First-principles data

hexagonal Na3Ba3AsSb2 (P-62m) was studied in MS0, where its hole conductivity effective mass (directional harmonic mean) equals 0.312 m_e.
The (110) surface of MgLa2Zn (P4/mmm) (10.7 Å film) was studied in mBEEF, where its vacuum work function equals 2.91 eV.
Within LDA, the tetragonal Sc5Al3 (110) surface (P4/mmm) (6.6 Å film) (remark: doubtful: it includes the strain energy of another functional's geometry) is found to have a specific surface energy of 1.56 J m⁻².
Within MS0, Pb substituting for In (site 7 of 7) in In7GaP6As2 (P3m1) (1 in 21) (remark: doubtful: it includes the strain energy of another functional's geometry) is found to have a substitution energy of 1.50 eV.
Within HSE06, Zr substituting for Ir in B2 IrAl (Pm-3m) (1 in 16) is found to have a density of states within about 0.4 eV of the Fermi energy of 0.319 states/eV per atom.
Within HSE06, a substitutional Cl impurity at the S site (Cl_S) in tetragonal ordered PtS0.5Se0.5 (P-4m2) (1 in 8) (remark: doubtful: it includes the strain energy of another functional's geometry) is found to have a substitution energy of 1.86 eV.
Within HSE06, the orthorhombic Ag3SF2 (010) surface (Immm) (9.8 Å film) (remark: doubtful: it includes the strain energy of another functional's geometry) is found to have a specific surface energy of 0.21 J m⁻².
Within LAK, a substitutional Hg impurity at the Ag site (Hg_Ag) in cubic AgSnBi (F-43m) (1 in 8) is found to have a density of states within about 0.4 eV of the Fermi energy of 0.354 states/eV per atom.